SCAN+rVV10 gives Bi substituting for Se (site 2 of 6) in HfZr3Se6Te2 (P3m1) (1 in 18) an average DOS within approximately ±0.4 eV of the Fermi level of 0.248 states/eV per atom.
hybrid DFT (HSE06) predicts that Al substituting for Sn (site 2 of 2) in Sn3Sb2Se6 (P-31m) (1 in 9) (remark: doubtful) has an average DOS within approximately ±0.4 eV of the Fermi level of 0.231 states/eV per atom.
hybrid DFT (HSE06) gives B substituting for C (next to 3 Si and 1 Ta) in TaTi2SiC4 (P3m1) (1 in 16) an average DOS within approximately ±0.4 eV of the Fermi level of 0.189 states/eV per atom.
SCAN+rVV10 predicts that Ba3SrIn4P4 (I4mm) has an average DOS within approximately ±0.4 eV of the Fermi level of 0.290 states/eV per atom.
hybrid DFT (HSE06) predicts that Ba3Au2Zn2P4 (P-3m1) has an average DOS within approximately ±0.4 eV of the Fermi level of 0.101 states/eV per atom.
HSE12 gives TiW (Pmmn) an average DOS within approximately ±0.4 eV of the Fermi level of 0.724 states/eV per atom.
DFT-PBEsol predicts that Sr(Ca) in CaAg2Sn (Pmmn) (1/8 substitution) has an average DOS within approximately ±0.4 eV of the Fermi level of 0.264 states/eV per atom.
r2SCAN+SOC predicts that MgTiPt6 (P4/mmm) has an average DOS within approximately ±0.4 eV of the Fermi level of 0.564 states/eV per atom.
optPBE-vdW predicts that La(Ba) in Ba2ScRuO6 (Fm-3m) (1/6 substitution) (remark: not the ground state) has an average DOS within approximately ±0.4 eV of the Fermi level of 0.374 states/eV per atom, a spin polarization near the Fermi level of -16.54 %, a total spin moment per cell of 5.447 μ_B and a largest local spin magnetic moment μ_spin of 1.611 μ_B.
DFT-PBEsol gives Sc6GeAs2Te3 (P-1) an average DOS within approximately ±0.4 eV of the Fermi level of 0.375 states/eV per atom.
hybrid DFT (HSE06) gives As(Si) in Sc3Si2 (P4/mbm) (1/12 substitution) an average DOS within approximately ±0.4 eV of the Fermi level of 0.567 states/eV per atom.
DFT-PBEsol gives Zr(Ta) in TaAu5 (Amm2) (1/6 substitution) an average DOS within approximately ±0.4 eV of the Fermi level of 0.497 states/eV per atom.
SG4 gives Ti4O5 (I4/m) an average DOS within approximately ±0.4 eV of the Fermi level of 0.498 states/eV per atom.
OFR2 predicts that Ag(Sn)⁰ (next to 12 Cu) in AgCu8Sn3 (C2) (simulation box of 48 atoms) has an average DOS within approximately ±0.4 eV of the Fermi level of 0.277 states/eV per atom.
DFT-PBEsol gives Ga substituting for Zn in La2FeZnC (P4/mmm) (1 in 6) (remark: doubtful: the cells may be in different spin or electronic states, so their differences needn't come from the stated change) an average DOS within approximately ±0.4 eV of the Fermi level of 0.708 states/eV per atom, a total spin moment per cell of 0.172 μ_B and a largest local spin magnetic moment μ_spin of 0.922 μ_B.
r2SCAN+SOC predicts that HfVGa (Imma) has an average DOS within approximately ±0.4 eV of the Fermi level of 0.876 states/eV per atom.
N12 predicts that V(Nb)⁰ (site 4 of 4) in HfTaNb6 (Amm2) (simulation box of 32 atoms) has an average DOS within approximately ±0.4 eV of the Fermi level of 1.380 states/eV per atom.
optB88-vdW predicts that Ta4Mo3 (R-3m) has an average DOS within approximately ±0.4 eV of the Fermi level of 0.779 states/eV per atom.
MGGAC predicts that a neutral Al-on-Ru antisite (14-fold site) in Ru3PtAl4 (R-3m) (32-atom cell) has an average DOS within approximately ±0.4 eV of the Fermi level of 0.208 states/eV per atom.
hybrid DFT (HSE06) gives CoNi3Ge4 (Pm) an average DOS within approximately ±0.4 eV of the Fermi level of 0.227 states/eV per atom.
DFT-PBEsol predicts that Ni3Al8 (C2/m) has an average DOS within approximately ±0.4 eV of the Fermi level of 0.492 states/eV per atom.
LAK gives Al2PSb (R-3m) an average DOS within approximately ±0.4 eV of the Fermi level of 0.311 states/eV per atom.
hybrid DFT (HSE06) gives V(Ti)⁰ in CaTi2Ga4 (I4/mmm) (simulation box of 28 atoms) an average DOS within approximately ±0.4 eV of the Fermi level of 0.531 states/eV per atom.
SG4 predicts that HfCu2 (I4/mmm) has an average DOS within approximately ±0.4 eV of the Fermi level of 0.435 states/eV per atom.